Simulation summary

According to r2SCAN meta-GGA, the (0001) surface plane of Co₂Pt₃ (P3̄m1) has an E_surf of 0.96 J/m². According to r2SCAN meta-GGA, the (101) surface plane of ordered K₀.₅Na₀.₅AgNO₃F (Imm2) (remark: perhaps lowered by a distortion) has an E_surf of 0.23 J/m². According to r2SCAN meta-GGA, the (111̄) surface plane of NiPd₅B (Cm) has an E_surf of 1.61 J/m². According to r2SCAN meta-GGA, the (101̄1) surface plane of NaHgP (P6₃/mmc) has an E_surf of 0.39 J/m².